DFT results

Crystal	Space group	System	Theory	Remark	Result
breaking of the Si-N bond in a cluster model of SiCN, Si(OH)3-NHSi(CH3)3, by HF with H3O⁺ participation in the aqueous phase	-	associative mechanism, 3 additional explicit waters, preformed etchant complex at 1 mol/L	ωB97M-V/C-PCM//B3LYP-D4	this method missed its lab check	Gibbs free energy of the reactant complex relative to the separated reactants at 25 °C -9.9 kJ/mol; first transition-state free energy referenced to the reactants at infinite separation (silicon–fluorine bond formation, 25 °C) 2.3 kJ/mol; Gibbs free energy change for forming the intermediate adduct from the separated reactants at 25 °C -33.8 kJ/mol; G(TS2) − G(separated reactants) for the Si–N bond-breaking step at 25 °C -4.5 kJ/mol; relative free energy of the product complex (PC) at 25 °C, with the sum of the isolated reactants set to zero -104.5 kJ/mol
Ta-substituted β-Ga2O3 (C2/m, Ta on Ga sites, Ta/(Ta+Ga) = 8.33 at.%, 3.2×10²¹ cm⁻³)	-	ordered neutral dopants, site CN = 6 (O neighbors), undoped-host lattice (r2SCAN), site sym. m, w/o SOC	HSE06 on r²SCAN geometries	this method missed its lab check; dopant states pin the Fermi level, so the carrier count is an estimate	calculated doped-minus-undoped band gap difference using the host-like band edges 0.129 eV
cubic Au	Fm-3m	Mg replacing Au at the coherent twin interface with (111) twin plane	r²SCAN (VASP)	-	V_rel (far from the fault) -0.8 Å³
Y/Cl co-substituted rutile TiO2 (1 Ti-site Y and 1 O-site Cl per 16 f.u.)	-	lowest-energy configuration found, relaxed to zero stress, space group Cm, parent rutile axes with a ≤ b	PBEsol on r²SCAN+rVV10 geometries	not checked against measurements; the rutile cell can't hold a distortion that may lower it	average Born effective charge of Ti along the a axis 5.61 e; mean Ti BEC along b 5.61 e; average c-axis Born charge of titanium 7.04 e; average Born effective charge of Y along the a axis 4.16 e; mean Y BEC along b 4.16 e; average c-axis Born charge of yttrium 5.15 e